compound  space group  theory  result
tetragonal Li2Ni5Si  P4/mmm  DFT (r2SCAN)  calculated density 6.24 g/cm3; energy above the convex hull of competing phases 108 meV per atom; E_coh per atom 4.02 eV per atom; DOS(E_F) 0.51 per eV per atom
SrCa3Ti4O12  Pm  hybrid DFT (HSE06)  calculated density 4.34 g/cm3; energy above the convex hull of competing phases 10 meV per atom